DFT results

1. MnP-type manganese arsenide in Pnma: PBE (remark: not the ground state) heat of formation -0.24 eV per atom; vs experiment: MnAs (kaneite, P63/mmc): formation enthalpy -57.3 kJ/mol, or -0.297 eV/atom (single crystal, 298.15 K)
2. Pb₄SSe₂Te in C2/m, +1% uniaxial strain along [010]: GFN1-xTB (tight binding) E_strained − E_unstrained 0.516 meV/atom, uniaxial stress (tension positive) 0.661 GPa
3. Co₂NiSi₆ in P-3m1: r2SCAN average DOS within approximately ±0.2 eV of the Fermi level 0.207 states/eV per atom
4. GaIn₃N₆Sc₂ in Cm, -2% biaxial strain in the (100) plane: PBEsol electron effective mass m* 0.19 mₑ
5. FeO₃Ti in R3c: WC (remark: doubtful: it includes the strain energy of another functional's geometry) relative energy vs. the R-3 polymorph 35.38 meV/atom
6. Mn3ZnN in Pm-3m: PBE magnetic moment per atom 0.81 μB/atom
7. GeO₈Si₂Sn in P1: AM05 electron effective mass m* 0.68 mₑ
8. SrHfH6 in R-3m: PET-OMat-S (machine-learned potential) heat of formation -0.25 eV per atom
9. Hf3Ge3Si6N16 in P1: SCAN hole eff. mass (directional harmonic avg.) 2.207 mₑ
10. LiGaO2 in P4/mmm: PBE hole eff. mass (directional harmonic avg.) 1.268 mₑ
11. C₅Dy₂Lu₂Ni₂ in Pmm2: PBE lattice constant a 3.584 angstrom, unit cell dimension b 11.50 angstrom, unit cell dimension c 3.669 angstrom
12. molybdenum ditelluride, two-dimensional crystal: MS2 (remark: without LO-TO splitting) highest Γ-point phonon frequency 300 cm^-1